Computed values

Compound  Space group  System  Functional  Result
Sc₄SnN₂Se  No. 187  on the lattice of Sc4SnC2Se  r²SCAN  nearest-neighbor distance averaged over all atoms 2.479 Å; ⟨d_NN⟩ (N site, 6-fold coordination) 2.315 Å
VInSbF₆  No. 143  -  r2SCAN+rVV10  magnetic moment 0.33 μB per atom